DFT results

crystal & symmetry & case & theory & r2SCAN-BTE phonon thermal conductivity at room temperature, maximised over all directions [W/mK] & isotopically pure average lattice thermal conductivity at room temperature (r2SCAN, BTE) [W/mK] & four-phonon (4ph) share of scattering among the phonons responsible for heat transport at room temperature from the Peierls–Boltzmann equation in r2SCAN [%] & Λ_50 at room temperature (phonon BTE, r2SCAN) [nm] & κ_L along a at room temperature (BTE, r2SCAN) [W/mK] & lattice thermal conductivity along the b axis at room temperature (BTE, r2SCAN) [W/mK] \\
\hline
GaKTe2 & I4/mcm & temperature: 300 & r2SCAN & 3.47 & 1.77 & 16.0 & 13.2 & 0.86 & 0.86 \\
RuAl3O6 & C2 & temperature: 300 & r2SCAN & 20.22 & 18.63 & 2.0 & 94.7 & 20.20 & 18.57 \\
CsCdAs & P4/nmm & temperature: 300 & r2SCAN+rVV10 & 2.21 & 1.74 & 9.3 & 19.7 & 2.21 & 2.21 \\
GeWO4 & P21/c & temperature: 300 & r2SCAN & 5.61 & 4.74 & 5.7 & 56.8 & 3.97 & 5.61 \\